Simulation summary

According to r2SCAN-D4/SMD//B3LYP-D4, the aqueous cleavage of the Si-O bond of C8H24O4Si4 (SMILES C[Si]1(C)O[Si](C)(C)O[Si:1](C)(C)[O:2][Si](C)(C)O1, between its mapped atoms) by acid hydrolysis with H3O⁺ (1 M etchant, 3 more waters treated explicitly, associative channel) (remark: this method missed its lab check; the change with temperature is unreliable; probably too high, as the hydronium must stay beside the bond) has a log10 of the Eyring rate per bond in s⁻¹ (80 °C, 1 mol/L of etchant) of -3.6 and a log10 of the Eyring rate per bond in s⁻¹ (160 °C, 1 mol/L of etchant) of -2.6.

At the r2SCAN-D4//PBE0-D3(BJ) level, the gas-phase reaction MoCl4(NCMe)2 → MoCl4(NCMe) + MeCN (NCMe: acetonitrile) (remark: this method missed its lab check) shows a bond dissociation enthalpy at 298 K of 55.6 kJ/mol.

At the PBEsol level, a single Rh adatom at an A-type step on Rh(111) with Sb in every other edge site (remark: the same calculation in r2SCAN+rVV10 missed its lab check on barriers; the adatom is metastable, as it's lower once it enters or rearranges the surface; the added element's arrangement is assumed) shows a hopping barrier on the upper terrace of 0.146 eV, a hopping barrier along the step's foot of 0.672 eV, a barrier for descending the step by a hop, from its upper edge of 0.736 eV, a Ehrlich-Schwoebel barrier by a hop (descent saddle less terrace saddle) of 0.879 eV, a barrier for descending the step by exchange, from its upper edge of 0.003 eV and a Ehrlich-Schwoebel barrier by exchange (descent saddle less terrace saddle) of 0.145 eV.

At the HSE06 level, interstitial H near the interface of HfO2/SiO2 on Si0.75Ge0.25(001) strained to Si (0.4 Å into the Si0.75Ge0.25 from interface 4, the lower (001) face of Si0.75Ge0.25 against SiO2, bonded to 2 Si at charge +1, bonded to 1 Si at charge -1) (remark: one site in one model; one charge is only metastable; its depth differs with its charge; this method missed its lab check; includes rebonding) shows a mass-weighted displacement ΔQ between the charge states (+1/-1) of 25.5 amu^½ Å.